- Ta3Ir4Ti [P4/mmm]: GGA-PBEsol density of states within about 0.2 eV of the Fermi level 0.729 states/eV per atom
- Nb4W5 [C2/m]: r²SCAN density of states within about 0.2 eV of the Fermi level 0.527 states/eV per atom
- GaAl3N3Sb [Cm]: HSE density of states within about 0.2 eV of the Fermi level 0.173 states/eV per atom
- rhombohedral Fe6 Ga1 Ir1 [R-3m]: HSE12 density of states within about 0.2 eV of the Fermi level 0.260 states/eV per atom, spin polarisation near the Fermi level -13.01 %, largest spin moment on one atom 3.404 μB
- rhombohedral As1 Ca2 Ni3 [R-3m], shear strain of +1.2% between the [0001] and [11-20] directions: GGA-PBEsol density of states within about 0.2 eV of the Fermi level 0.551 states/eV per atom, energy relative to the unstrained cell 0.251 meV/atom, shear stress 0.426 GPa
- A15 V₃Ge, +1.5% [110] uniaxial strain, lateral dimensions fixed: vdW-DF3-opt1 density of states within about 0.2 eV of the Fermi level 1.544 states/eV per atom, energy relative to the unstrained cell 1.680 meV/atom, uniaxial stress, positive in tension 3.560 GPa
- cubic Ba2 Co1 La1 O6 [Fm-3m], (001) plane strained biaxially by +2%, remaining dimensions unchanged: GAM (remark: doubtful: this method may have relaxed the cell to another structure than the given one) density of states within about 0.2 eV of the Fermi level 0.573 states/eV per atom, spin polarisation near the Fermi level -93.26 %, energy relative to the unstrained cell 5.013 meV/atom, mean in-plane stress, positive in tension 2.834 GPa
- α-CTa2 [P-3m1], at 2.5 GPa: r²SCAN density of states within about 0.2 eV of the Fermi level 0.223 states/eV per atom, mean Fermi velocity 5.019 10⁵ m/s
- cubic Ba1 La1 Mg2 [Fm-3m]: r²SCAN density of states within about 0.2 eV of the Fermi level 0.999 states/eV per atom, mean Fermi velocity 3.417 10⁵ m/s, shear modulus (Hill average) 14.32 GPa, Young's modulus (Hill average) 35.88 GPa, elastic constant C11 31.79 GPa, elastic constant C12 20.37 GPa
- tetragonal Al1 Zn2 Zr5 [I4/mmm]: r2SCAN+SOC density of states within about 0.2 eV of the Fermi level 0.825 states/eV per atom
- C11b Cr₂Al, +1.5% [001] uniaxial strain, lateral dimensions fixed: DFT-LDA density of states within about 0.2 eV of the Fermi level 0.840 states/eV per atom, mean Fermi velocity 2.817 10⁵ m/s, energy relative to the unstrained cell 2.623 meV/atom, uniaxial stress, positive in tension 4.638 GPa
- tetragonal Hg5 La1 Sr4 [P4/mmm]: GGA-PBEsol density of states within about 0.2 eV of the Fermi level 0.682 states/eV per atom, shear modulus (Hill average) 20.27 GPa, Young's modulus (Hill average) 51.50 GPa, elastic constant C11 58.51 GPa, elastic constant C12 26.65 GPa, elastic constant C13 26.47 GPa
- monoclinic C1 La2 N1 Ni4 Sb2 [C2/m], +1.5% [010] uniaxial strain: rev-vdW-DF2 density of states within about 0.2 eV of the Fermi level 0.704 states/eV per atom
- Zn2LaAuTe4 [P2/m], at 1 GPa: vdW-DF2 density of states within about 0.2 eV of the Fermi level 0.199 states/eV per atom
- trigonal Hf2 S2 Se4 V1 [P3m1], in the Hf₂TaS₂Se₄ lattice: r2SCAN+rVV10 density of states within about 0.2 eV of the Fermi level 0.231 states/eV per atom, spin polarisation near the Fermi level 73.28 %, largest spin moment on one atom 1.428 μB
- tetragonal Ge1 Hf1 Ta1 [P4/nmm], at 7.5 GPa: r²SCAN density of states within about 0.2 eV of the Fermi level 0.318 states/eV per atom
- orthorhombic Cu2 Rh1 [Cmcm], in the NiCu₂ lattice: r2SCAN-L density of states within about 0.2 eV of the Fermi level 0.998 states/eV per atom
- Mo [Im-3m], -2.25% biaxial strain in the (111) plane, other dimensions held: AM05 density of states within about 0.2 eV of the Fermi level 0.596 states/eV per atom, mean Fermi velocity 8.409 10⁵ m/s, energy relative to the unstrained cell 32.78 meV/atom, mean in-plane stress, positive in tension -16.26 GPa
- orthorhombic Cd3 Mg1 S3 Se1 [Pmmm]: optB88-vdW density of states within about 0.2 eV of the Fermi level 0.115 states/eV per atom
- monoclinic Nb1 Se6 Sn2 [C2/m], at 0.5 GPa: rVV10 density of states within about 0.2 eV of the Fermi level 0.249 states/eV per atom
- tetragonal Co1 Ge2 V1 [P4/nmm], +0.5% (001) biaxial strain: MS1 density of states within about 0.2 eV of the Fermi level 0.649 states/eV per atom
- TiCr5Ga2 [P-4m2], +3% uniaxial strain along [100]: r²SCAN density of states within about 0.2 eV of the Fermi level 0.699 states/eV per atom, energy relative to the unstrained cell 9.639 meV/atom, uniaxial stress, positive in tension 8.649 GPa
- rhombohedral Cl6 In1 K1 Ti1 Tl1 [R3], -1% (11-20) biaxial strain: GGA-PBEsol density of states within about 0.2 eV of the Fermi level 0.712 states/eV per atom, spin polarisation near the Fermi level 100 %, largest spin moment on one atom 0.825 μB, energy relative to the unstrained cell 0.331 meV/atom, mean in-plane stress, positive in tension -0.209 GPa
- tetragonal Ru3 Ti5 [P4/mmm], +2.4% (100) biaxial strain: optB88-vdW density of states within about 0.2 eV of the Fermi level 0.753 states/eV per atom
- tetragonal Cu1 Sc2 Ti1 [P4/mmm], -1.5% [001] uniaxial strain: vdW-DF3-opt2 density of states within about 0.2 eV of the Fermi level 1.138 states/eV per atom, mean Fermi velocity 2.494 10⁵ m/s, energy relative to the unstrained cell 0.696 meV/atom, uniaxial stress, positive in tension -0.804 GPa
- orthorhombic perovskite SrMoO₃ [Imma]: HSE (remark: doubtful) density of states within about 0.2 eV of the Fermi level 0.344 states/eV per atom
- cubic Hf1 Ta1 W2 [Fm-3m], in the TaNbW₂ lattice: HSE density of states within about 0.2 eV of the Fermi level 0.831 states/eV per atom, mean Fermi velocity 7.465 10⁵ m/s
- Mn2FeSn3 [Cmmm]: HSE density of states within about 0.2 eV of the Fermi level 0.287 states/eV per atom, spin polarisation near the Fermi level 11.79 %, largest spin moment on one atom 4.087 μB
- tetragonal Nb3 Se2 [I4/mmm], +2% (001) biaxial strain: rev-vdW-DF2 density of states within about 0.2 eV of the Fermi level 0.472 states/eV per atom, energy relative to the unstrained cell 15.86 meV/atom, mean in-plane stress, positive in tension 6.460 GPa
- orthorhombic Co1 Pt2 W1 [Cmcm], at 4 GPa: DFT-LDA density of states within about 0.2 eV of the Fermi level 0.959 states/eV per atom, spin polarisation near the Fermi level -15.47 %, largest spin moment on one atom 0.215 μB
- hexagonal Ga1 N2 Ni1 Ti4 [P-6m2]: LAK density of states within about 0.2 eV of the Fermi level 0.630 states/eV per atom
- IrSnTe4 [P2/m]: BEEF-vdW density of states within about 0.2 eV of the Fermi level 0.429 states/eV per atom